{"compound": "YbCmSe₃", "space_group": "Cmcm", "method": "HSE06", "theoretical smallest valence-to-conduction band separation at the same k-point [eV]": 1.30}
{"compound": "Ti4Ta4W3", "space_group": "C2/m", "method": "r²SCAN", "shortest Ti–Ti bond length [Å]": 2.70, "shortest Ti–W distance [Å]": 2.72, "shortest Ta–W distance [Å]": 2.73}
{"compound": "K2HgBr2Cl2", "space_group": "Pbam", "method": "r2SCAN+rVV10", "density-of-states mass of conduction electrons [m_e]": 0.49, "CB effective density of states at 300 K [cm^-3]": 8.7e+18, "energy distance from the lowest conduction band to the next [eV]": 0.55, "hole effective mass [m_e]": 3.1, "m_h* (DOS) [m_e]": 9.3, "hole effective density of states (Nv) at 300 K [cm^-3]": 7.2e+20}
{"compound": "Ba₂Fe₂Ge₂N", "space_group": "C2/m", "method": "r²SCAN", "magnetization M [μ_B/atom]": 0.00}
{"compound": "HfCo4Al3", "space_group": "P4/mmm", "method": "r²SCAN", "bulk modulus K [GPa]": 167}
{"compound": "BaNpNbO₆", "space_group": "P-31c", "method": "r2SCAN shifted to the HSE06 gap", "direct absorption onset at α = 1 μm⁻¹ [eV]": 2.98, "theoretical absorption edge offset above E_g [eV]": 0.05, "direct absorption onset at α = 10 μm⁻¹ [eV]": 3.00, "α_direct at λ = 589 nm [per μm]": 0.00, "photovoltaic efficiency limit of a 0.5 μm film from direct optical transitions [%]": 4.3}
{"compound": "PbCo₂(AsO₄)₂", "space_group": "R-3", "method": "r2SCAN+U", "enthalpy of formation [eV/atom]": -1.46}
{"compound": "C₅H₄MnN₂O₅", "space_group": "P2₁", "method": "r2SCAN+rVV10", "44 component of the elastic stiffness tensor in Voigt notation [GPa]": 10.0, "55 component of the elastic stiffness tensor in Voigt notation [GPa]": 19.5, "66 component of the elastic stiffness tensor in Voigt notation [GPa]": 11.4, "15 component of the elastic stiffness tensor in Voigt notation [GPa]": -11.7, "25 component of the elastic stiffness tensor in Voigt notation [GPa]": -6.8, "35 component of the elastic stiffness tensor in Voigt notation [GPa]": -6.1}
{"compound": "Pb₃Te₂At₂", "space_group": "C2/m", "method": "r2SCAN+rVV10", "density-of-states mass of conduction electrons [m_e]": 0.37, "CB effective density of states at 300 K [cm^-3]": 5.7e+18, "energy distance from the lowest conduction band to the next [eV]": 0.38, "hole effective mass [m_e]": 0.22, "m_h* (DOS) [m_e]": 0.54, "hole effective density of states (Nv) at 300 K [cm^-3]": 1e+19}
{"compound": "BiTe₂", "space_group": "C2/m", "method": "r2SCAN+rVV10 shifted to the HSE06 gap", "theoretical absorption edge offset above E_g [eV]": 0.04, "direct absorption onset at α = 10 μm⁻¹ [eV]": 1.31, "α_direct at λ = 589 nm [per μm]": 53, "photovoltaic efficiency limit of a 0.5 μm film from direct optical transitions [%]": 22.3}
{"compound": "TmBi₂O₄Br", "space_group": "P4/mmm", "method": "r²SCAN", "Tm 5d electron count per atom (filled states)": 1.1, "band center ε_5d − E_VBM of occupied Tm states [eV]": -3.18, "Bi 6s electron count per atom (filled states)": 1.7, "band center ε_6s − E_VBM of occupied Bi states [eV]": -8.33, "Bi 6p electron count per atom (filled states)": 1.4, "band center ε_6p − E_VBM of occupied Bi states [eV]": -3.55}
{"compound": "Sr₆NbO₈", "space_group": "Fm-3m", "method": "r²SCAN", "electron effective mass [m_e]": 1.10}
{"compound": "CaNiGe₂Si", "space_group": "I4mm", "method": "HSE06", "theoretical energy gap [eV]": 0.00}
{"compound": "Ba3Sr2Au2", "space_group": "C2/m", "method": "r²SCAN", "average net Bader charge per Ba atom [e]": 0.88, "average net Bader charge per Sr atom [e]": 0.63, "average net Bader charge per Au atom [e]": -1.95}
{"compound": "Tl3La3HfSe8", "space_group": "R-3m", "method": "r2SCAN+rVV10", "shortest Hf–Se distance [Å]": 2.71, "shortest La–Se distance [Å]": 2.97, "shortest Tl–Se distance [Å]": 3.28}
{"compound": "Cu₆MgOF₁₁", "space_group": "P1", "method": "HSE06", "theoretical single-spin-channel band gap [eV]": 3.78}